Calculated properties

With r²SCAN+rVV10, we obtain for Sn₂(PO₄)F (space group P1̄, no. 2) an enthalpy of formation of -2.11 eV/atom.
Calculations on CmPS₃ (space group P2₁2₁2₁, no. 19) with r²SCAN+rVV10 yield a maximum local moment m_max of 6.69 μ_B, a net magnetization of 0.00 T and a FM stabilisation energy against the most favourable competing order of -2 meV per magnetic atom.